DFT results

compound	system	functional	maximum attractive force on the departing SiCl3 [eV/Å]	distance risen by the SiCl3 when the restoring force peaks [Å]	outgoing polar angle θ_out of SiCl3 at the point of escape [deg]	E∥ of SiCl3 as it clears the surface [eV]	E_kin (rot. + vib.) of the outgoing SiCl3 as it escapes the surface [eV]	slab KE as the SiCl3 fragment clears the surface [eV]
Si0.5Ge0.5(100)-(2×1), with one H on each dimer atom, then modified (added HCl: 3.3 per nm²)	recoil ejection of SiCl3 from the surface, kick along the outward normal to the group SiCl3 as a whole, which has 1 Si-Ge bond to the surface and whose Si lies 1.19 Å below the highest atom, 1.22 nm² cell at 0 K, one trajectory after a recoil of 4.139 eV	r2SCAN molecular dynamics	1.93	0.860	8	0.01	0.11	0.43